Computed values

We ran r2SCAN+rVV10 on a single Co adatom on Au-substituted Ta(110) (Au in 1/4 of the top layer) (remark: the added element's arrangement is assumed) and found that its closest Ta separation at the diffusion saddle point (lowest-barrier hop) is 2.40 Å, its adatom height at the transition state of the easiest hop, relative to the clean surface's outermost atom is 1.82 Å, its q_Bader(TS), lowest-barrier hop is -0.10 e and its magnitude of the adatom's Hirshfeld spin moment at the transition state of the lowest-barrier hop is 2.06 μB.